MnCoB2 [Pmn21], +1% uniaxial strain along [100] by DFT (r2SCAN) => density of states within about 0.2 eV of the Fermi level 0.330 states/eV per atom, spin polarisation near the Fermi level -47.03 %, largest spin moment on one atom 2.379 μB
MnFeNi<sub>2</sub> [Pmmm, orthorhombic] by LAK => density of states within about 0.4 eV of the Fermi level 0.491 states/eV per atom, largest spin moment on one atom 3.571 μB